DFT results

r²SCAN+rVV10 predicts that NaAg3Cl4 in I-42m, #121 has a formation energy of -0.97 eV atom⁻¹. r²SCAN gives TiCoIrIn in F-43m a formation energy of -0.50 eV atom⁻¹. r²SCAN predicts that Sc4CoPt in C2/c, #15 has a formation energy of -0.56 eV atom⁻¹. r²SCAN predicts that TaNb6Ni6 in R-3m, #166 has a formation energy of -0.23 eV atom⁻¹.